Ag2GeHgS3Se [Cm], (11-1) facet
functional: DFT-r2SCAN
surface energy per unit area: 0.32 J m⁻²